Calculated properties

| compound | space group | case | theory | remark | result |
|---|---|---|---|---|---|
| B2 RuAl | Pm3̄m, No. 221 | - | PBE | - | DOS within ~0.2 eV of E_F 0.806 states/eV per atom; average v_F 5.484 10⁵ m/s |
| Ti2VN3 | I4/mmm | - | r²SCAN | - | DOS within ~0.2 eV of E_F 0.521 states/eV per atom |
| ZrTaCN | P3m1 | (11-20) surface, 4.7 Å film | PBE | - | DOS within ~0.2 eV of E_F 0.710 states/eV per atom |
| MnFeNi₂ (110) | Pmmm, No. 47 | 6.0 Å slab | LDA | not the ground state | DOS within ~0.2 eV of E_F 1.319 states/eV per atom; degree of spin polarisation around E_F -12.37 %; maximum site-projected spin moment 3.441 Bohr magnetons |
| MoNi₄ (001) | I4/m, No. 87 | 3.5 Å slab | LDA | - | DOS within ~0.2 eV of E_F 1.339 states/eV per atom |
| WMo₂ (001) | Fmmm, No. 69 | 20.0 Å slab | LDA | - | DOS within ~0.2 eV of E_F 0.725 states/eV per atom |
| Ta2AsP | - | (010) film, about 8 Å thick ({100} on the underlying tetragonal axes) | rev-vdW-DF2 | - | DOS within ~0.2 eV of E_F 0.632 states/eV per atom |
| YTiSi | P4/nmm | - | BLYP | - | DOS within ~0.2 eV of E_F 1.109 states/eV per atom; maximum site-projected spin moment 0.001 Bohr magnetons |
| Nb₂CN (010) | Pmmn, No. 59 | 6.6 Å slab | PBEsol | doubtful | DOS within ~0.2 eV of E_F 0.480 states/eV per atom |
| GaBNSb (112̄0) | R3m, No. 160 | 5.2 Å slab | PBEsol | - | DOS within ~0.2 eV of E_F 0.237 states/eV per atom |
| TiNbCN | C2/m | (010) surface, 4.6 Å film | r²SCAN | - | DOS within ~0.2 eV of E_F 0.420 states/eV per atom |
| HfZr₅Au₂Ag (100) | Fmm2, No. 42 | 9.2 Å slab | LDA | - | DOS within ~0.2 eV of E_F 1.216 states/eV per atom |
| L11 CoPt (112̄0) | - | 6.8 Å slab | PBE | - | DOS within ~0.2 eV of E_F 1.252 states/eV per atom; degree of spin polarisation around E_F -64.20 %; maximum site-projected spin moment 2.034 Bohr magnetons |
| hcp Ag | P6₃/mmc, No. 194 | - | PBEsol | - | DOS within ~0.2 eV of E_F 0.279 states/eV per atom; average v_F 13.37 10⁵ m/s |
| InCu2Sb | P-6m2 | (11-20) surface, 12.6 Å film | AM05 | - | DOS within ~0.2 eV of E_F 0.362 states/eV per atom |
| TaNbAsP (010) | Imm2, No. 44 | 6.8 Å slab | PBE | doubtful | DOS within ~0.2 eV of E_F 0.455 states/eV per atom |
| NiAg2Al3 | P4/mmm | (110) surface, 4.2 Å film | LDA | doubtful | DOS within ~0.2 eV of E_F 0.298 states/eV per atom |
| PtNiSi₂ | P4mm, No. 99 | - | RPBE | - | DOS within ~0.2 eV of E_F 0.252 states/eV per atom; average v_F 5.747 10⁵ m/s |
| Pt₃Au₂Cu | - | (100) surface slab, slab thickness of about 9 Å, indexed in the ordered cell, Au atoms nearest the surface replaced with Ni | PBEsol | doubtful | DOS within ~0.2 eV of E_F 1.222 states/eV per atom |
| WMoN₂ (112̄0) | P3m1, No. 156 | 4.4 Å slab | PBE | - | DOS within ~0.2 eV of E_F 0.470 states/eV per atom |
| 3R-NbS₂ | R3m, No. 160 | nanosheet, 5-layer slab | r²SCAN+D3(BJ) | - | DOS within ~0.2 eV of E_F 0.921 states/eV per atom |
| KFe₂As₂ (101) | I4/mmm, No. 139 | 7.1 Å slab | AM05 | - | DOS within ~0.2 eV of E_F 0.834 states/eV per atom; degree of spin polarisation around E_F -58.93 %; maximum site-projected spin moment 2.281 Bohr magnetons |
| CrTaN2 | Cm | (010) surface, 4.1 Å film | PBEsol | not the ground state | DOS within ~0.2 eV of E_F 0.698 states/eV per atom; degree of spin polarisation around E_F -12.46 %; maximum site-projected spin moment 1.250 Bohr magnetons |
| Sr₂N | R3̄m, No. 166 | - | PBEsol | - | DOS within ~0.2 eV of E_F 0.327 states/eV per atom; average v_F 4.587 10⁵ m/s |
| TiNiAl₂ (100) | I4/mmm, No. 139 | 6.5 Å slab | PBE | - | DOS within ~0.2 eV of E_F 0.953 states/eV per atom; degree of spin polarisation around E_F 25.09 %; maximum site-projected spin moment 0.619 Bohr magnetons |
| Pt₂Si₃ | P6₃/mmc, No. 194 | - | r²SCAN | - | DOS within ~0.2 eV of E_F 0.265 states/eV per atom |
| NaMnH4 | Cmmm | - | PBE | - | DOS within ~0.2 eV of E_F 0.200 states/eV per atom; degree of spin polarisation around E_F -68.76 %; maximum site-projected spin moment 2.808 Bohr magnetons |
| ZrTiSi4 | Amm2 | (010) surface, 3.6 Å film | optB88-vdW | - | DOS within ~0.2 eV of E_F 0.879 states/eV per atom |
| Sc | - | (111) surface slab, ~8 Å thick, outermost Sc replaced by Zr | PBEsol | - | DOS within ~0.2 eV of E_F 2.284 states/eV per atom |
| ThCu₂ | - | (101̄1) surface slab, ~10 Å thick, outermost Cu replaced by Zn | r²SCAN+SOC | - | DOS within ~0.2 eV of E_F 0.658 states/eV per atom |
| Hf4CN2 | I4/mmm | (100) surface, 6.7 Å film | r²SCAN | - | DOS within ~0.2 eV of E_F 0.438 states/eV per atom |
| Fe2Ni | Immm | - | PBE | - | DOS within ~0.2 eV of E_F 0.750 states/eV per atom; average v_F 3.430 10⁵ m/s; degree of spin polarisation around E_F -58.69 %; maximum site-projected spin moment 2.608 Bohr magnetons |